[r2SCAN] ScAsS3Se (#1) (remark: doubtful): static dielectric constant ε_0 = 17
[r2SCAN] In2Ga5P3As4 (#160): formation enthalpy = -0.4 eV/atom
[PET-MAD-S 1.6 (machine-learned potential)] Cu3PTe4 (P-43m): atomic volume = 26 Å3/atom
[PBEsol] Mg4GeSn (R-3m): atomic volume = 23 Å3/atom
[SOGGA] Ir7Zn (#225): atomic volume = 14 Å3/atom
[r2SCAN] SnGe (#186): electronic density of states near the Fermi level (within about 0.2 eV) = 0.019 states/eV per atom
[HSE06+D3(BJ)] PtS2Cl6 (P-1), at 6 GPa: lowest optical phonon frequency at Γ (imaginary shown as negative) = 76.58 cm⁻¹
[PET-OMat-S (machine-learned potential)] Ge3C (#160), -1.5% uniaxial strain along [11-20]: atomic volume = 17 Å3/atom
[LDA] NbRuC (#156): formation enthalpy = -0.1 eV/atom
[PBEsol] In4GaAsP4 (R3m) (remark: without LO-TO splitting): highest Γ-point phonon frequency = 351 cm⁻¹
[LDA] CuZnIn (#216): lowest optical phonon frequency at Γ (imaginary shown as negative) = 136.6 cm⁻¹
[r2SCAN] LiInSSe (#24): formation enthalpy = -1.1 eV/atom
[PBEsol] ZrSnO4 (P21/c) (remark: without LO-TO splitting): highest Γ-point phonon frequency = 744 cm⁻¹
[MACE-MPA-0 (machine-learned potential)] InGaS2 (#11), +1.6% biaxial strain in the (010) plane (remark: without LO-TO splitting): highest Γ-point phonon frequency = 377 cm⁻¹
[B1WC] CaMgSe2 (#123): calculated min. direct gap = 2.307 eV
[PBEsol] HgZn4Te5 (#119), at 4 GPa: atomic volume = 27 Å3/atom